At the r2SCAN+rVV10 level, an Si-site C substitution at the coincidence interface joining Pnma NiSi(010) to two-layer graphene (substituting for Si 2.4 Å from the interface plane, one solute atom per 1.13 nm², matched at 4:21 surface cells, rotated by 12.6°, graphene strained by 2.4% and 1%) (remark: not checked against measurements; an idealized interface, with no sites tried inside the graphene; a lower, rearranged form isn't counted; the solute relaxes over 1 Å off that site) shows an energy change on moving the solute from a substitutional site in bulk NiSi to the segregation site of -1.26 eV.
According to HSE06 ΔSCF on r2SCAN+rVV10 geometries, a C atom (in CHO; bonded to H and O, and to N of the surface) of reacted HCOOH (split into OH (on Si) and CHO (on N and Si)) on bare β-Si3N4(0001) (coverage 0.67 per nm²) (remark: its lab check passed, but had no case like this; the surface is metastable, as it has a lower form; other products may be lower; less sure, as electrons probably drifted into a level that the hole pulls down) has a C 1s BE (vs. E_vac of the adsorbate-free surface, one-point calibration to experiment) of 294.18 eV.
At the HSE06 level, a substitutional F impurity at the O site adjacent to a substitutional Ga impurity at the Zr site in monoclinic zirconium oxide [P21/c, monoclinic] (charge -1, spin 1/2, on the O site with 3 Zr at a mean 2.09 Å, about C1 symmetry, nucleus: Zr with 7 O at 2.03 to 2.30 Å, 3.44 Å from the atom with the most spin) (remark: this charge is never the stable one; the isotropic part is numerically unsure by about 3 MHz; the isotropic part lacks core polarization) shows an a_iso(⁹¹Zr) of 4.79 MHz.
According to transition-state theory with Eckart tunneling on PW6B95-D3(BJ)//ωB97X-D3(BJ), the gas-phase abstraction SnCl4 + GeH3 → SnCl3 + GeH3Cl has a decadic logarithm of the reaction rate constant in cm³ per molecule per second at 100 °C in the high-pressure limit of -11.5, a decadic logarithm of the reaction rate constant in cm³ per molecule per second at 200 °C in the high-pressure limit of -11.6, a decadic logarithm of the reaction rate constant in cm³ per molecule per second at 300 °C in the high-pressure limit of -11.7 and a decadic logarithm of the reaction rate constant in cm³ per molecule per second at 400 °C in the high-pressure limit of -11.7.
According to HSE06 on r2SCAN geometries, substitutional Cu on the Ga site at a mixed-type threading dislocation with b = a + c in GaN (gallium mononitride) [P63mc, hexagonal] (1/3⟨11-23⟩ dislocation on (1-100), line parallel to [0001], energetically preferred core among those found, defect–defect distance along the line 10.4 Å) (remark: not checked against measurements) has a most stable charge state at the dislocation core with the Fermi level at mid-gap of -1 e, a most stable charge state in the bulk with the Fermi level at mid-gap of -1 e, an ε(0/-1) − E_VBM,bulk at the core of 1.38 eV, an ε(-1/-2) − E_VBM,bulk at the core of 2.74 eV, a (+1/0) transition level above the bulk valence band maximum for the defect in bulk material of 0.30 eV and a (0/-1) transition level above the bulk valence band maximum for the defect in bulk material of 0.99 eV.
At the r2SCAN-D4/SMD//B3LYP-D4 with no outer waters level, the reaction [Zr(C5H7O2)(OH)(H2O)4]²⁺ + C5H8O2 ⇌ [Zr(C5H7O2)2(H2O)4]²⁺ + H2O in aqueous solution (ligand, in any protonation state: acetylacetonate) (remark: not checked against measurements, and ωB97M-V/SMD's mean absolute error on binding constants is 9.3 log units) shows a log_10 K (25 °C) of 8.1.
At the PBEsol ΔSCF on r2SCAN+rVV10 geometries level, a C atom (in C4H10N; bonded to N and 3 C) of the adsorbed product of the step SiH2(NHtBu)2 → SiH2(NHtBu)* + NHtBu* on bare TiN(100) (coverage 0.86 per nm²) (remark: its lab check passed, but had no case like this; the program warned about the relaxation's electronic state; the product may have lower forms; the hole is probably overscreened in this small cell) shows a C 1s core-level binding energy relative to E_F (calibrated against one experimental peak) of 286.94 eV.
At the ωB97M-V/SMD//B3LYP-D4 level, the hydrolysis of the Si-Si bond in SiH2(SiH3)-SiH3 (a cluster model of silicon) in aqueous solution (1 additional explicit water molecule(s), neat water, direct mechanism without adduct) (remark: this method missed its lab check) shows a ΔE_el(separated reactants → reactant complex) of -14.3 kJ mol⁻¹, an electronic energy of the transition state relative to the separated reactants (Si-O forms, Si-Si breaks and H transfer) of 120.9 kJ/mol and a product complex (PC) electronic energy relative to infinitely separated reactants of -76.7 kJ mol⁻¹.
According to HSE06 ΔSCF on r2SCAN geometries, a substitutional Mg impurity at the Ti site adjacent to an O vacancy in tetragonal strontium titanium oxide [I4/mcm, tetragonal] (charge 0, on the O site with 2 Ti at 1.96 Å and 4 Sr at 2.76 Å, atom: Mg with 5 O at 1.93 to 2.00 Å, part of the defect) (remark: such values missed their lab check, which had only other elements; the frozen core may make Mg's shifts 10 to 20% too large) has a Mg 2p core-level binding energy shift relative to substitutional Mg on the Ti site in charge state -2 of 0.39 eV.
At the r2SCAN on HSE06 geometries level, a substitutional Sn impurity at the Ge site adjacent to a Si vacancy in zincblende GeSi [F-43m, cubic] (an ordered alloy, charge -1, spin 1/2, about Cs symmetry, nucleus: Si with 4 Ge at 2.39 to 2.40 Å, 7.14 Å from the atom with the most spin, mean of 2 alike) (remark: sensitive to the k-mesh) shows a spin density integrated over the atom's Voronoi cell of 0.013 electrons.
According to binary-encounter-Bethe (BEB) theory on G0W0 levels//ωB97X-D3(BJ), gaseous CuCl (name: copper monochloride) (remark: not checked against measurements) has a ⟨σ_ion v⟩ for Maxwellian electrons at kT_e = 2 eV of 2e-16 m³/s, a ⟨σ_ion v⟩ for Maxwellian electrons at kT_e = 3 eV of 1.5e-15 m³/s, a ⟨σ_ion v⟩ for Maxwellian electrons at kT_e = 5 eV of 9.2e-15 m³/s and a ⟨σ_ion v⟩ for Maxwellian electrons at kT_e = 10 eV of 4.5e-14 m³/s.
At the r2SCAN level, a Ga atom (neighbours O at 1.87, 1.88 and 1.90 Å; H at 1.73 Å; nearest metal Ga at 2.91 Å; 1.66 Å from the defect) at an O vacancy holding one H (charge 0; as H on metal; the missing O was bonded to 2 Ga and 1 Zn; nearest metals Ga at 1.7 Å, Ga at 1.8 Å, Zn at 2.0 Å, Zn at 3.8 Å and In at 3.8 Å) in a-InGaZnO4 (remark: a learned potential made the glass; it may ionize in a larger cell; this form is never the stable one in HSE06) shows a N_s↑ − N_s↓ in the atom's PAW sphere of 0.006 electrons, a p-orbital spin population in the atom's PAW sphere of 0.022 electrons and a d-orbital spin population in the atom's PAW sphere of 0.018 electrons.
At the PBEsol on r2SCAN geometries level, an O vacancy (4.1 Å into the orthorhombic Hf0.5Zr0.5O2 from the electrode's outer plane that the polarization points towards; nearest its centre are Zr at 2.0 Å, Zr at 2.0 Å and Hf at 2.2 Å) in a stack of orthorhombic Hf0.5Zr0.5O2 between W(001) electrodes (remark: atoms' shifts narrowly missed their lab check; one small model of the interface) shows an initial-state O 1s core-electron binding energy shift (ΔCEBE) induced by the defect on one atom lying 2.8 Å from its centre, the lower in value of 2 classes at that radius of 0.07 eV, a change in O 1s binding energy on introducing the defect (initial-state model, single atom, higher in value of 2 kinds of site 2.8 Å from the defect centre) of 0.13 eV, an initial-state contribution to the defect-induced Hf 4f binding-energy shift of an atom 2.9 Å from the defect's center of -0.14 eV, an initial-state contribution to the defect-induced O 1s binding-energy shift of an atom 3.2 Å from the defect's center of -0.01 eV, an average initial-state O 1s BE shift due to the defect for the 2 atoms in the lower-valued of 2 groups 3.3 Å from its center of -0.05 eV and a change in O 1s binding energy on introducing the defect (initial-state model, single atom, higher in value of 2 kinds of site 3.3 Å from the defect centre) of 0.00 eV.
At the HSE06 level, a substitutional Tc impurity at the Ti site in rutile titanium(IV) oxide [P42/mnm, tetragonal] (charge -1, spin 1, about D2h symmetry, nucleus: Tc with 6 O at 2.00 to 2.05 Å, part of the defect and with the most spin) (remark: transition-metal guests' couplings missed their lab check; the orbital term is left out, and may be large) shows an A_iso(⁹⁹Tc) of -383 MHz and a ⁹⁹Tc dipolar hyperfine constant b (A∥ = a + 2b) of 59.4 MHz.
According to r2SCAN with half a core hole, an O atom (of a hydroxyl; neighbours In at 2.16 Å (which has 6 O), In at 2.20 Å (6 O), In at 2.36 Å (6 O); H at 0.975 Å; 0.98 Å from the defect) at interstitial H (charge +1; as a hydroxyl; nearest metals In at 2.5 Å, Zn at 2.6 Å, In at 2.6 Å, Zn at 2.7 Å and Zn at 2.8 Å) in amorphous In-Ga-Zn oxide (In:Ga:Zn = 2:1:3) (remark: such values missed their lab check; a learned potential made the glass) has an O K-edge absorption onset shift relative to the same atom without the defect of 2.37 eV and a centre-of-gravity shift of the O K-edge absorption spectrum with respect to the same atom in the defect-free cell of 1.76 eV.
According to r2SCAN+rVV10//rev-vdW-DF2, atomic chlorine adsorbed on the Si-terminated (110) surface of Mo3Si with 8.9 preadsorbed oxygen atoms per nm² (supercell area of 1.35 nm²) (remark: the same calculation in rev-vdW-DF2 missed its lab check on clean surfaces; the surface itself rearranges; the layer has a lower arrangement that the search missed) has an adsorption energy, with more negative values meaning stronger binding of -3.62 eV.
According to ωB97M-V/SMD//B3LYP-D4, the splitting of Zr(OH)F2-OZr(OH)3 (ZrO2 model cluster) at the Zr–O bond by H2O2 (its O–O bond remaining unbroken) under aqueous conditions (3 additional explicit waters, etchant concentration 1 mol/L, via initial coordination of the entering group to the metal) (remark: this method missed its lab check; the metal has fewer neighbors than in many solids, so may react far more easily than its film; the metal may hold too few waters; ωB97M-V's barriers on metals are below measured ones; forms with a further bridge, which can be much lower, were left out) has an electronic part (gas phase) of the Gibbs activation barrier at 25 °C of 114.6 kJ mol⁻¹, an implicit solvation contribution to the free energy barrier at 25 °C of -53.7 kJ mol⁻¹, a zero-point energy contribution to the Gibbs free energy of activation at 25 °C of 1.5 kJ mol⁻¹, a thermal enthalpy term in the activation free energy at 25 °C of -3.9 kJ mol⁻¹ and an entropic barrier −TΔS‡ at 25 °C of 7.7 kJ mol⁻¹.
According to HSE06 on r2SCAN geometries, an O atom (bonded to 3 In at 2.05 to 2.10 Å) in a-In2O3 (pristine structure from quench run 5) (remark: such values missed their lab check; a learned potential made the glass; the sign means little, as η is near 1) has a C_Q(¹⁷O) of 3.58 MHz.
According to r2SCAN ΔSCF on r2SCAN+rVV10 geometries, a Cl atom (in BCl; bonded to B; accepting an H bond from O) of the adsorbed product of the step O-H* + O-BCl2* → (O)2BCl* + HCl (earlier: BCl3 binds at O-H and loses Cl as HCl) on silanol-terminated SiO2 (α-cristobalite, (101) face) with 4.9 single ≡Si–OH sites per nm² (surface coverage 0.61 nm⁻²) (remark: its lab check passed, but had no case like this; the product may have lower forms) has a Cl 2p3/2 BE (vs. E_vac of the adsorbate-free surface, one-point calibration to experiment) of 205.86 eV.
According to HSE06 ΔSCF on r2SCAN+rVV10 geometries, an N atom (in C16H41HfN4; bonded to 2 C and Hf; one of 3 alike) of reacted Hf(NEt2)4 (turned into C16H41HfN4 (with H from the slab, on O)) on Si(100)-(2×1) slab with one OH at the same end of every dimer in a row and one H at the opposite end (surface coverage 0.42 nm⁻²) (remark: not checked against measurements; the surface is metastable, as it has a lower form; other products may be lower) has a ΔBE(N 1s) relative to N bonded to 2 C and Hf in Hf(NEt2)4(g) of -0.53 eV.
According to HSE06, Be on Al's site next to Ti on Al's site in wurtzite AlN [P63mc] (charge +1, spin 1/2, about Cs symmetry, nucleus: Be with 3 N at 1.70 to 1.78 Å, part of the defect, 2.56 Å from the atom with the most spin) has a p-orbital spin population in the atom's PAW sphere of -0.001 electrons.
According to transition-state theory with Eckart tunneling on ωB97M-V//ωB97X-D3(BJ), the gas-phase oxidative addition Ir(CH2CHCH2)(CO)3 + HI → IrH(CH2CHCH2)I(CO)3 (remark: this method missed its lab check on rates; part of the path wasn't followed, so the barrier may be higher; may be far slower at low pressure) has a decadic logarithm of the reaction rate constant in cm³ per molecule per second at 100 °C in the high-pressure limit of -19.9, a decadic logarithm of the reaction rate constant in cm³ per molecule per second at 200 °C in the high-pressure limit of -18.5, a decadic logarithm of the reaction rate constant in cm³ per molecule per second at 300 °C in the high-pressure limit of -17.5 and a decadic logarithm of the reaction rate constant in cm³ per molecule per second at 400 °C in the high-pressure limit of -16.9.
At the RPBE//rev-vdW-DF2 level, the reaction Zn(C2H5)2Cl* → Zn(C2H5)Cl* + C2H5* on W(110) (remark: a bond is so stretched that an adsorbate may be little more than its pieces; the path may not begin at the reactant's pose; a reactant or product has no intact minimum; further bonds break past the saddle) shows an activation energy from the adsorbed reactant of 0.04 eV.
At the ωB97M-V//r2SCAN+rVV10 level, the reaction Mn* + 2 Cl* + SMe2(g) → Mn vacancy + MnCl2(SMe2)(g) at a top Mn atom (originally bonded to 5 Cl) on (10-14)-oriented MnCl2 surface (1.58 nm² supercell) (remark: not checked against measurements) shows an overall reaction energy per atom removed of 2.15 eV.
At the HSE06 on r2SCAN+rVV10 geometries level, polar orthorhombic (Pca21) HfO2 with Ca on 3.12% of the cation sites and Mo on 3.12% of the cation sites (zero pressure, one Hf30CaMoO64 SQS) (remark: not checked against measurements) shows a computed energy gap (counting any defect levels) of 2.99 eV.
According to RPBE on rescaled r2SCAN geometries, a freestanding 1.05-nm-thick (0001)-oriented thin film of VSi2 (vanadium disilicide) [P6222, hexagonal] (thickness of 5 atomic planes) (remark: not checked against measurements) has an excess energy with respect to bulk at 0 K of 0.294 eV per atom and an energy relative to bulk, normalised to the nominal surface area (T = 0 K) of 1.94 J m⁻².
According to ωB97M-V//ωB97X-D3(BJ), the gas-phase ion-pair formation e⁻ + GeH2(NMe2) → GeH2⁻ + NMe2⁺ (rearranged) + e⁻ (remark: not checked against measurements) has a 0 K thermochemical threshold energy of 6.75 eV.
At the HSE06 level, a substitutional Ca impurity at the Hf site adjacent to a substitutional Nb impurity at the Hf site in baddeleyite-type hafnium dioxide (lowest-energy configuration for each charge state) (remark: the supercell may bias an open shell's anisotropy; not checked against measurements) shows a (-1/-2) charge transition level above the VBM at -1.5% hydrostatic volume change of 4.344 eV, a (-1/-2) charge transition level above the VBM at +1.5% hydrostatic volume change of 4.230 eV, a (-1/-2) charge transition level above the VBM at -2% biaxial strain in the (001) plane of 4.453 eV, a (-1/-2) charge transition level above the VBM at +2% biaxial strain in the (001) plane of 4.162 eV, a (-1/-2) charge transition level above the VBM at -1% strain under uniaxial stress along [100] of 4.329 eV and a (-1/-2) charge transition level above the VBM at +1% strain under uniaxial stress along [100] of 4.227 eV.
At the r2SCAN on r2SCAN+rVV10 geometries level, a C atom (bonded to H, 2 C and Hf; one of 5 alike) of intact adsorbed HfCp(NMe2)3 on Ge(100)-p(2×2) (clean, buckled dimers) (surface coverage 0.78 nm⁻²) (remark: partly dissociated, with a bond stretched by over 18%) shows a Bader atomic charge q(C) in the electronic ground state of -0.17 e and a highest minus lowest initial-state C 1s core-level shift (CLS) among like atoms of 0.10 eV.
At the r2SCAN+rVV10 on rescaled r2SCAN geometries level, one C atom captured by the Mo monovacancy in AlMo3 [Pm-3n, cubic] (remark: not checked against measurements) shows a log₁₀(N_vac/N_host) for a trapped C fraction of 0.5 at T = 100 °C of -26.3, a log₁₀(N_vac/N_host) for a trapped C fraction of 0.5 at T = 400 °C of -14.9 and a log₁₀(N_vac/N_host) for a trapped C fraction of 0.5 at T = 800 °C of -9.6.
At the binary-encounter-Bethe (BEB) theory on G0W0 levels//ωB97X-D3(BJ) level, gaseous BrF (name: bromine monofluoride) (remark: not checked against measurements) shows an electron impact energy at maximum σ_ion of 82 eV.
At the r2SCAN+rVV10 level, Ta-site-substituted KTaO3 in the perovskite structure (6 Nb per 8 f.u.) (SG Cm, 1 SQS cell, unstressed) (remark: not checked against measurements; one mode may be slightly unstable) shows an effective coordination number of Nb of 5.5, a largest deviation of Nb from its ideal lattice site of 0.17 Å, an average Ta–ligand bond length of 1.990 Å, a minimum bond length around Ta of 1.936 Å, an effective coordination number of Ta of 5.8 and a largest deviation of Ta from its ideal lattice site of 0.10 Å.